Computed values

H2O adsorbed on Ir(211) precovered with 1.6 acac per nm², 1.82 nm² cell, acac: acetylacetonate / rev-vdW-DF2 (remark: the layer rearranges into a lower form than its reference; the search may have missed a lower arrangement of the layer) / Bader charge on the adsorbate (net) 0.10 e / Δφ on adsorption -0.12 eV / highest harmonic wavenumber of the adsorbate 3466 cm⁻¹
HCO adsorbed on Ru(10-15) precovered with 1.8 (Cp) per nm², 1.69 nm² cell / rev-vdW-DF2 / Bader charge on the adsorbate (net) -0.84 e / Δφ on adsorption 0.02 eV / highest harmonic wavenumber of the adsorbate 1832 cm⁻¹